{"formula": "Ni", "sg": "Fm-3m, #225", "case": "unsupported (100) film with a thickness of 2.94 nm, made, 17-layer slab", "xc": "RPBE on rescaled PBEsol geometries", "remark": "this method missed its lab check on elements' work functions", "workfunction ϕ [eV]": 4.72}
{"formula": "an adlayer of OH on Al-terminated NiAl(100)", "case": "1.0 nm² cell", "xc": "rev-vdW-DF2", "work function at a coverage of 8.0 per nm² [eV]": 2.99, "mean net charge per adsorbate from Bader analysis, coverage 8.0 per nm² [e]": -0.91, "work function at a coverage of 10.0 per nm² [eV]": 3.84, "mean net charge per adsorbate from Bader analysis, coverage 10.0 per nm² [e]": -0.87, "work function at a coverage of 12.1 per nm² [eV]": 3.66, "mean net charge per adsorbate from Bader analysis, coverage 12.1 per nm² [e]": -0.87}
{"formula": "Cl/RuAl(110) with 16.0 Cl atoms nm⁻² adsorbed on the originally clean surface", "case": "lateral cell area of 1.00 nm²", "xc": "RPBE//r²SCAN+rVV10", "remark": "a rebuilt layer, which a real surface needn't reach; r2SCAN+rVV10 missed its lab check on level shifts; r2SCAN+rVV10's magnetism here may be an artefact", "electronic work function [eV]": 5.82, "modification-induced work function change, ΔΦ [eV]": 1.24}
{"formula": "Os2Al3", "sg": "I4/mmm, #139", "case": "unsupported (110) film with a thickness of 0.44 nm, made, 2-layer slab", "xc": "RPBE on rescaled r²SCAN geometries", "remark": "this method missed its lab check on elements' work functions", "workfunction ϕ [eV]": 4.43}
{"formula": "C adatoms on Al/Cu-terminated η2-CuAl(001), axes b < c < a", "case": "simulation cell of 1.23 nm² in the surface plane", "xc": "rev-vdW-DF2", "work function at a coverage of 0.8 per nm² [eV]": 4.25, "mean net charge per adsorbate from Bader analysis, coverage 0.8 per nm² [e]": -2.18}
{"formula": "W(110) with 10.6 F atoms per nm² coadsorbed with a pre-existing (2×1) half monolayer of O in three-fold hollow sites", "case": "lateral cell area of 1.13 nm²", "xc": "RPBE//r²SCAN+rVV10", "remark": "a rebuilt layer, which a real surface needn't reach; r2SCAN+rVV10 missed its lab check on level shifts", "electronic work function [eV]": 5.75, "modification-induced work function change, ΔΦ [eV]": 0.91}
{"formula": "IrSi", "sg": "Pnma, #62", "case": "unsupported (101) film with a thickness of 0.83 nm, made, atomic layers: 12, termination: Ir on Si (both surfaces), as-cut outer layer spacing: 0.21 Å", "xc": "r²SCAN", "remark": "this method missed its lab check on elements' work functions; magnetic here, unlike the bulk, perhaps spuriously", "workfunction ϕ [eV]": 4.59}
{"formula": "PtAl2", "sg": "Fm-3m, #225", "case": "freestanding NW (wire axis ∥ [110], D = 1.14 nm), wire stoichiometry Al16Pt9, 25 atoms in the 1D unit cell", "xc": "RPBE on rescaled r²SCAN geometries", "remark": "this method missed its lab check on elements' work functions", "workfunction ϕ [eV]": 4.16}